Computed values

According to HSE06 on r²SCAN geometries, an H atom (of a hydroxyl; nearest O at 0.984 and 1.72 Å; its O has Ga at 1.91 Å (which has 5 O), Zn at 1.93 Å (4 O)) at interstitial H (charge +1; as a hydroxyl; nearest metals Ga at 2.4 Å, Ga at 2.5 Å, Zn at 2.5 Å, Ga at 2.6 Å and Ga at 3.4 Å) in amorphous Ga-Zn oxide (Ga:Zn = 2:1) (remark: such values missed their lab check, which had only other elements; a learned potential made the glass; includes a lasting rearrangement of the glass) has a quadrupolar coupling C_Q(²H) of 0.230 MHz and a quadrupole asymmetry parameter η of 0.04.
At the HSE06 on r²SCAN geometries level, an H atom (of a hydroxyl; nearest O at 0.974 and 2.26 Å; its O has Ga at 1.93 Å (which has 4 O), In at 2.21 Å (5 O)) at interstitial H (charge +1; as a hydroxyl; nearest metals Ga at 2.4 Å, Ga at 2.6 Å, In at 2.6 Å, Zn at 2.8 Å and In at 3.3 Å) in a-In–Ga–Zn–O with cation ratio In:Ga:Zn = 1:4:1 (remark: such values missed their lab check, which had only other elements; a learned potential made the glass; includes a lasting rearrangement of the glass) shows a quadrupolar coupling C_Q(²H) of 0.274 MHz and a quadrupole asymmetry parameter η of 0.07.
At the HSE06 on r²SCAN geometries level, an H atom (neighbours Zn at 1.63 Å (which has 3 O), Zn at 1.74 Å (3 O); nearest O at 2.55 and 2.71 Å) at an O vacancy holding one H (charge -1; as H on metal; the missing O was bonded to 1 Ga and 3 Zn; nearest metals Zn at 1.7 Å, Zn at 1.9 Å, Ga at 2.2 Å, Zn at 2.6 Å and Ga at 3.2 Å) in a-Ga-Zn-O (cation ratio Ga:Zn = 1:1) (remark: such values missed their lab check, which had only other elements; a learned potential made the glass; metals trap two of the electrons) shows a quadrupolar coupling C_Q(²H) of 0.078 MHz and a quadrupole asymmetry parameter η of 0.16.